Calculated properties

1. In4ZrSc5 (space group P4/mmm, tetragonal): optB88-vdW calculated band gap 0.0 eV
2. CoZrC (space group P-62m, hexagonal), (10-10) surface plane, 5.1 Å slab: r²SCAN+SOC calculated band gap 0.0 eV
3. CaMgAuAl (space group C2/m): DFT-PBEsol calculated band gap 0.0 eV
4. AlSiO3, (10-10)-oriented film, slab thickness of about 8 Å, indexed in the ordered cell, O atoms nearest the surface replaced with Se: N12-SX calculated band gap 3.3 eV
5. Al2AgTi (space group P4mm, tetragonal), (110) surface plane, 10.5 Å slab: DFT (LDA) calculated band gap 0.0 eV
6. NbSi (space group P213, cubic), (001) surface plane, 10.0 Å slab: DFT (r2SCAN) calculated band gap 0.0 eV
7. VO (space group P4/nmm), (100) surface, 12.6 Å film: DFT (LDA) calculated band gap 0.0 eV
8. LuTaO4 (space group C2/m), (110) surface, 11.3 Å film: hybrid DFT (HSE06) calculated band gap 5.7 eV
9. ZnAg2Sr (space group R3m, rhombohedral), (11-20) surface plane, 6.8 Å slab: rev-vdW-DF2 calculated band gap 0.0 eV
10. ordered Zr0.5Ti0.5O2, (110)-oriented film, film thickness ca. 7 Å, Miller indices {100} in the underlying tetragonal lattice, S substitution at the outermost O positions: hybrid DFT (HSE06) calculated band gap 2.0 eV
11. HfSi2C3 (space group Imm2, orthorhombic), (100) surface plane, 6.4 Å slab: HISS calculated band gap 2.0 eV
12. Sn6AsTe3S2 (space group C2/m, monoclinic): hybrid DFT (HSE06) calculated band gap 0.0 eV
13. CuCo2Ti2 (space group P4/mbm, tetragonal), (100) surface plane, 6.7 Å slab: r²SCAN+rVV10 calculated band gap 0.0 eV
14. Ga2NiRh3 (space group P4/mmm, tetragonal), (110) surface plane, 6.3 Å slab: hybrid DFT (HSE06) calculated band gap 0.0 eV
15. MoV2Ti (space group Fm-3m, cubic), (110) surface plane, 4.3 Å slab: hybrid DFT (HSE06) calculated band gap 0.0 eV
16. GaP (space group P42/mnm, tetragonal), (001) surface plane, 3.8 Å slab: hybrid DFT (HSE06) calculated band gap 3.0 eV; vs experiment: bulk GaP (zinc blende, F-43m): band gap 2.26 eV (indirect)
17. Ca3La4 (space group I4/mmm): hybrid DFT (HSE06) calculated band gap 0.0 eV
18. ZnPtSr (space group P-62m, hexagonal), (10-10) surface plane, 6.3 Å slab: hybrid DFT (HSE06) calculated band gap 0.0 eV
19. Al2Pt4LaMg (space group R-3m, rhombohedral), (11-20) surface plane, 4.3 Å slab: hybrid DFT (HSE06) calculated band gap 0.0 eV
20. Hf6Zn4InPb (space group I4/mmm): DFT-PBEsol calculated band gap 0.0 eV
21. CuPt3Mn (space group Cmcm, orthorhombic), (110) surface plane, 7.6 Å slab: hybrid DFT (HSE06) (remark: not the ground state) calculated band gap 0.0 eV
22. La2YRhPd2Sn3 (space group Amm2), (010) surface, 6.5 Å film: DFT (r2SCAN) calculated band gap 0.0 eV
23. Cu3NiCo2 (space group P3m1, trigonal), (11-20) surface plane, 6.2 Å slab: hybrid DFT (HSE06) calculated band gap 0.0 eV
24. Al2InSb3 (space group Cc, monoclinic), (010) surface plane, 20.0 Å slab: r²SCAN+D3(BJ) calculated band gap 1.0 eV